Simulation summary

Pb₄Sn₂Sb₂O₁₃ in Imm2 by r2SCAN meta-GGA → mean Bader charge (Pb) 1.39 e, mean Bader charge (Sn) 2.61 e, mean Bader charge (Sb) 3.10 e, mean Bader charge (O) -1.31 e
SrLa3Zn4 in P4/mmm by r2SCAN meta-GGA → states at the Fermi level 0.71 per eV per atom